Formula; Symmetry; Functional; Result
Li3Ca3Bi2Sb; P-62m; r2SCAN+rVV10; "density-of-states mass of conduction electrons 0.42 mₑ; NC (300 K) 6.8e+18 cm^-3; energy separation between the two lowest conduction bands 0.77 eV; mh 0.37 mₑ; mdh* 0.47 mₑ; valence-band effective DOS at 300 K 8.1e+18 cm^-3"
PdRuCl6; C2/m; r2SCAN+rVV10; "density-of-states mass of conduction electrons 7.2 mₑ; NC (300 K) 4.8e+20 cm^-3; spacing of the two lowest conduction bands in the spin channel of the CBM 0.02 eV; mh 1.3 mₑ; mdh* 4.6 mₑ; valence-band effective DOS at 300 K 2.5e+20 cm^-3"
Cs3CrF7; Pbam, #55; r2SCAN+U; "density-of-states mass of conduction electrons 20 mₑ; NC (300 K) 2.2e+21 cm^-3; spacing of the two lowest conduction bands in the spin channel of the CBM 0.00 eV; E_CBM(opposite spin) − E_CBM 1.47 eV; mh 3.4 mₑ; mdh* 16 mₑ"
CoPaTe2; R3m, #160; r2SCAN+rVV10; "density-of-states mass of conduction electrons 5.7 mₑ; NC (300 K) 3.4e+20 cm^-3; spacing of the two lowest conduction bands in the spin channel of the CBM 0.14 eV; E_CBM(opposite spin) − E_CBM 0.10 eV; mh 7.8 mₑ; mdh* 8.5 mₑ"
Ba2VBr6; P2_1/c, #14; r2SCAN+U+rVV10; "density-of-states mass of conduction electrons 11 mₑ; NC (300 K) 8.7e+20 cm^-3; spacing of the two lowest conduction bands in the spin channel of the CBM 0.10 eV; mdh* 21 mₑ; valence-band effective DOS at 300 K 2.5e+21 cm^-3; spacing between the uppermost valence band and the next one of like spin 0.01 eV"
ilmenite-type NaMgCl3; -; r2SCAN; "density-of-states mass of conduction electrons 0.39 mₑ; NC (300 K) 6.1e+18 cm^-3; energy separation between the two lowest conduction bands 1.86 eV; mh 6.2 mₑ; mdh* 16 mₑ; valence-band effective DOS at 300 K 1.6e+21 cm^-3"
Ag5PdF8; I-4, #82; r2SCAN; "density-of-states mass of conduction electrons 15 mₑ; NC (300 K) 1.5e+21 cm^-3; spacing of the two lowest conduction bands in the spin channel of the CBM 1.11 eV; E_CBM(opposite spin) − E_CBM 1.03 eV; mh 6.9 mₑ; mdh* 5.6 mₑ"
K2Sb2(SO4)F6; P2_1/c, #14; r2SCAN; "density-of-states mass of conduction electrons 5.1 mₑ; NC (300 K) 2.9e+20 cm^-3; energy separation between the two lowest conduction bands 0.00 eV; mh 4.5 mₑ; mdh* 6.4 mₑ; valence-band effective DOS at 300 K 4e+20 cm^-3"
AlTi4Se4S4; F-43m; r2SCAN; "density-of-states mass of conduction electrons 1.8 mₑ; NC (300 K) 6.3e+19 cm^-3; spacing of the two lowest conduction bands in the spin channel of the CBM 0.08 eV; mh 3.1 mₑ; mdh* 2.9 mₑ; valence-band effective DOS at 300 K 1.2e+20 cm^-3"
LaGa2AlS6; C2/c, #15; r2SCAN; "density-of-states mass of conduction electrons 1.6 mₑ; NC (300 K) 5.2e+19 cm^-3; energy separation between the two lowest conduction bands 0.05 eV; mh 1.2 mₑ; mdh* 1.9 mₑ; valence-band effective DOS at 300 K 6.4e+19 cm^-3"
C15H12ClN3O4; Cc, #9; r2SCAN+rVV10; "density-of-states mass of conduction electrons 12 mₑ; NC (300 K) 1.1e+21 cm^-3; energy separation between the two lowest conduction bands 0.00 eV; mdh* 21 mₑ; valence-band effective DOS at 300 K 2.5e+21 cm^-3; energy separation between the two highest valence bands 0.00 eV"
CaNi2RuO6; R3, #146; r2SCAN+U; "density-of-states mass of conduction electrons 10 mₑ; NC (300 K) 8e+20 cm^-3; spacing of the two lowest conduction bands in the spin channel of the CBM 0.75 eV; mh 9.6 mₑ; mdh* 14 mₑ; valence-band effective DOS at 300 K 1.4e+21 cm^-3"
BaZrNb2O8; P-3m1, #164; r2SCAN; "density-of-states mass of conduction electrons 1.9 mₑ; NC (300 K) 6.8e+19 cm^-3; energy separation between the two lowest conduction bands 0.00 eV; mh 3.4 mₑ; mdh* 7.8 mₑ; valence-band effective DOS at 300 K 5.4e+20 cm^-3"
C12H16N2O4S2; P2_1, #4; r2SCAN+rVV10; "density-of-states mass of conduction electrons 9.1 mₑ; NC (300 K) 6.8e+20 cm^-3; energy separation between the two lowest conduction bands 0.02 eV; mh 45 mₑ; mdh* 20 mₑ; valence-band effective DOS at 300 K 2.3e+21 cm^-3"
MgCdCr4O8; F-43m, #216; r2SCAN+U; "density-of-states mass of conduction electrons 2.1 mₑ; NC (300 K) 7.4e+19 cm^-3; spacing of the two lowest conduction bands in the spin channel of the CBM 0.00 eV; mh 3.2 mₑ; mdh* 4.4 mₑ; valence-band effective DOS at 300 K 2.4e+20 cm^-3"
Ti2SnO6; P-31m, #162; r2SCAN; "density-of-states mass of conduction electrons 1.4 mₑ; NC (300 K) 4.3e+19 cm^-3; energy separation between the two lowest conduction bands 0.97 eV; mh 1.6 mₑ; mdh* 4.7 mₑ; valence-band effective DOS at 300 K 2.5e+20 cm^-3"
Cs2PbI2Br2; I4/mmm, #139; r2SCAN+rVV10; "density-of-states mass of conduction electrons 0.74 mₑ; NC (300 K) 1.6e+19 cm^-3; energy separation between the two lowest conduction bands 0.00 eV; mh 0.38 mₑ; mdh* 1.0 mₑ; valence-band effective DOS at 300 K 2.6e+19 cm^-3"
Ac3SbN2; Cmcm, #63; r2SCAN+rVV10; "density-of-states mass of conduction electrons 0.48 mₑ; NC (300 K) 8.5e+18 cm^-3; energy separation between the two lowest conduction bands 0.15 eV; mh 0.50 mₑ; mdh* 1.1 mₑ; valence-band effective DOS at 300 K 3e+19 cm^-3"
hexagonal LuMnO3; P6_3cm, #185; r2SCAN+U; "density-of-states mass of conduction electrons 1.0 mₑ; NC (300 K) 2.6e+19 cm^-3; spacing of the two lowest conduction bands in the spin channel of the CBM 0.00 eV; E_CBM(opposite spin) − E_CBM 0.61 eV; mh 5.9 mₑ; mdh* 5.3 mₑ"
β-GaS; -; r2SCAN+rVV10; "density-of-states mass of conduction electrons 2.4 mₑ; NC (300 K) 9.2e+19 cm^-3; energy separation between the two lowest conduction bands 0.00 eV; mh 0.53 mₑ; mdh* 1.1 mₑ; valence-band effective DOS at 300 K 3.1e+19 cm^-3"
CuAsOSe; P2_1, #4; r2SCAN; "density-of-states mass of conduction electrons 1.7 mₑ; NC (300 K) 5.6e+19 cm^-3; energy separation between the two lowest conduction bands 0.15 eV; mh 1.4 mₑ; mdh* 2.6 mₑ; valence-band effective DOS at 300 K 1e+20 cm^-3"
NaTlZrCl6; P-31c, #163; r2SCAN+rVV10; "density-of-states mass of conduction electrons 3.3 mₑ; NC (300 K) 1.5e+20 cm^-3; energy separation between the two lowest conduction bands 0.10 eV; mh 0.86 mₑ; mdh* 0.83 mₑ; valence-band effective DOS at 300 K 1.9e+19 cm^-3"
Na3Np2TaN6; C2/m, #12; r2SCAN; "density-of-states mass of conduction electrons 1.7 mₑ; NC (300 K) 5.4e+19 cm^-3; spacing of the two lowest conduction bands in the spin channel of the CBM 0.18 eV; E_CBM(opposite spin) − E_CBM 0.64 eV; mh 3.7 mₑ; mdh* 4.6 mₑ"
AcSiBO5; P3_121, #152; r2SCAN; "density-of-states mass of conduction electrons 0.44 mₑ; NC (300 K) 7.2e+18 cm^-3; energy separation between the two lowest conduction bands 1.06 eV; mh 1.7 mₑ; mdh* 2.9 mₑ; valence-band effective DOS at 300 K 1.2e+20 cm^-3"
Ca2La2MgTi3O12; P1; r2SCAN; "density-of-states mass of conduction electrons 2.0 mₑ; NC (300 K) 7.3e+19 cm^-3; energy separation between the two lowest conduction bands 0.41 eV; mh 3.1 mₑ; mdh* 3.7 mₑ; valence-band effective DOS at 300 K 1.8e+20 cm^-3"
C3H6O2; Pnma, #62; r2SCAN+rVV10; "density-of-states mass of conduction electrons 6.4 mₑ; NC (300 K) 4e+20 cm^-3; energy separation between the two lowest conduction bands 0.00 eV; mh 5.2 mₑ; mdh* 12 mₑ; valence-band effective DOS at 300 K 1.1e+21 cm^-3"
Ba2CoB6O12; R-3; r2SCAN+U; "density-of-states mass of conduction electrons 21 mₑ; NC (300 K) 2.4e+21 cm^-3; spacing of the two lowest conduction bands in the spin channel of the CBM 0.84 eV; E_CBM(opposite spin) − E_CBM 0.99 eV; mh 13 mₑ; mdh* 6.6 mₑ"
Ba4CdRu3O12; C2/m; r2SCAN; "density-of-states mass of conduction electrons 7.4 mₑ; NC (300 K) 5.1e+20 cm^-3; spacing of the two lowest conduction bands in the spin channel of the CBM 0.04 eV; E_CBM(opposite spin) − E_CBM 0.29 eV; mh 10 mₑ; mdh* 11 mₑ"
BaCdV2O7; Pnma, #62; r2SCAN; "density-of-states mass of conduction electrons 7.1 mₑ; NC (300 K) 4.7e+20 cm^-3; energy separation between the two lowest conduction bands 0.00 eV; mh 3.5 mₑ; mdh* 5.2 mₑ; valence-band effective DOS at 300 K 3e+20 cm^-3"
Tl2(HF2)2F; P-1; r2SCAN; "density-of-states mass of conduction electrons 3.5 mₑ; NC (300 K) 1.7e+20 cm^-3; energy separation between the two lowest conduction bands 2.51 eV; mh 5.0 mₑ; mdh* 9.6 mₑ; valence-band effective DOS at 300 K 7.5e+20 cm^-3"
Sr2ZnZrSe5; Cmc2_1, #36; r2SCAN+rVV10; "density-of-states mass of conduction electrons 1.1 mₑ; NC (300 K) 2.7e+19 cm^-3; energy separation between the two lowest conduction bands 0.18 eV; mh 0.84 mₑ; mdh* 0.95 mₑ; valence-band effective DOS at 300 K 2.3e+19 cm^-3"
BiAsO4; Cmcm, #63; r2SCAN; "density-of-states mass of conduction electrons 1.5 mₑ; NC (300 K) 4.8e+19 cm^-3; energy separation between the two lowest conduction bands 0.22 eV; mh 0.92 mₑ; mdh* 4.1 mₑ; valence-band effective DOS at 300 K 2.1e+20 cm^-3"